DFT results

Formula	Case	Method	Remark	Result
bare (111) face of copper	reaction Hf(NMe2)4 → C8H23HfN4* + H* (by C-H scission; Hf(NMe2)4 = tetrakis(dimethylamido)hafnium) at a full inhibitor layer of 1,2,4-triazole (bound by triazole → C2H2N3* + ½ H2; 5.4 per nm²), less one molecule per cell,, 1.48 nm² cell, gas at 10 Pa	transition-state theory on optB88-vdW//r2SCAN+rVV10	not checked against measurements; the inhibitors move aside, over an unknown barrier; with estimated vibrations	Arrhenius activation energy for reaction from the adsorbed state (250 °C) 0.56 eV; common logarithm of the forward reaction rate coefficient (per second, from the adsorbed state) at 250 °C 7.7; log10(k_rev/s⁻¹) at 250 °C 3.7; log10 of the reaction probability at 250 °C -0.2
Ru(0001) (clean surface)	ordered monolayer of the phosphonic acid C4H11O3P (R-PO(OH)2 → RPO3H* + ½ H2, R = butyl), 3.97 molecules per nm², 1 per cell	r2SCAN+rVV10 on rev-vdW-DF2 geometries	not checked against measurements	SAM formation energy per molecule vs the unfunctionalized surface and gas-phase precursor (negative if exothermic) -2.61 eV; work function of the unfunctionalized surface 5.17 eV
hydroxylated m-HfO2(-111) slab with 2.3 singly coordinated and 2.3 bridge-bonded OH groups per nm² of surface	surface Hf atom (bonded to 6 O, and to O of the adsorbate; 1.8 Å below the adsorbate-free surface's top heavy atom; one of 2 alike) beside the adsorbed product of the step O-H* + SiPh(OMe)3 → O-SiPh(OMe)2* + MeOH, coverage 0.76 per nm²	PBEsol ΔSCF on r2SCAN+rVV10 geometries	its lab check passed, but had no case like this; its calibration, in a metal, may not carry over; the product may have lower forms; less sure for a transition metal in a compound	binding energy Eb of the hafnium 4f7/2 level with respect to the vacuum level of the surface without adsorbates (calibrated to one measured line) 21.02 eV
oxygen vacancy in amorphous In–Zn–O (In:Zn = 2:1)	168-atom sample no. 8	HSE06 (relaxed in HSE06)	a learned potential made the glass; not checked against measurements; the RPA puts such levels lower in energy	energy separation EC − ET for the +2/0 transition between the lowest-energy sites of the two charge states -0.72 eV